{"formula": "SrNiPdSi", "sg": "P-3m1, no. 164", "xc": "SOGGA", "electronic DOS in a window of about ±0.2 eV centered on the Fermi energy [states/eV per atom]": 0.556, "ΔE (vs. R3m phase) [meV/atom]": -0.18}
{"formula": "YRh3B", "sg": "Pm-3m, no. 221", "case": "constrained to the ScRh3B lattice", "xc": "r²SCAN", "electronic DOS in a window of about ±0.2 eV centered on the Fermi energy [states/eV per atom]": 0.623}
{"formula": "Ag2Cu5", "sg": "I4/mmm", "case": "started as I4/mmm", "xc": "BEEF-vdW", "electronic DOS in a window of about ±0.2 eV centered on the Fermi energy [states/eV per atom]": 0.286}
{"formula": "CeNi", "sg": "Cmcm, no. 63", "xc": "r2SCAN+rVV10", "electronic DOS in a window of about ±0.2 eV centered on the Fermi energy [states/eV per atom]": 2.047, "⟨vF⟩ [10⁵ m/s]": 1.639}
{"formula": "TmMg3", "sg": "Pm-3m", "case": "on the lattice of TmIn3", "xc": "HSE", "electronic DOS in a window of about ±0.2 eV centered on the Fermi energy [states/eV per atom]": 0.572, "spin polarization P close to the Fermi level [%]": -0.14, "largest local magnetic moment (spin contribution) [Bohr magnetons]": 1.057}
{"formula": "Fe2WCSn", "sg": "P4/mmm, no. 123", "xc": "HSE", "electronic DOS in a window of about ±0.2 eV centered on the Fermi energy [states/eV per atom]": 0.309, "spin polarization P close to the Fermi level [%]": -78.03, "largest local magnetic moment (spin contribution) [Bohr magnetons]": 2.441}
{"formula": "Sc6RuSe2", "sg": "P-62m, no. 189", "case": "constrained to the Sc6RuTe2 lattice", "xc": "r²SCAN", "electronic DOS in a window of about ±0.2 eV centered on the Fermi energy [states/eV per atom]": 0.998}
{"formula": "Ta4W5", "sg": "C2/m", "xc": "GGA-PBEsol", "electronic DOS in a window of about ±0.2 eV centered on the Fermi energy [states/eV per atom]": 0.589}
{"formula": "GaB4NP4", "sg": "R3m, no. 160", "xc": "MS2", "electronic DOS in a window of about ±0.2 eV centered on the Fermi energy [states/eV per atom]": 0.107}
{"formula": "TiMo4Ge3", "sg": "I4/mmm, no. 139", "case": "constrained to the TiRu4Ge3 lattice", "xc": "BEEF-vdW", "electronic DOS in a window of about ±0.2 eV centered on the Fermi energy [states/eV per atom]": 0.943}
{"formula": "Mo2NiPt", "sg": "Pmm2, no. 25", "case": "under 2 GPa pressure", "xc": "HSE03+SOC", "electronic DOS in a window of about ±0.2 eV centered on the Fermi energy [states/eV per atom]": 0.571, "⟨vF⟩ [10⁵ m/s]": 4.450}
{"formula": "β-MoB2", "xc": "LDA", "electronic DOS in a window of about ±0.2 eV centered on the Fermi energy [states/eV per atom]": 0.318}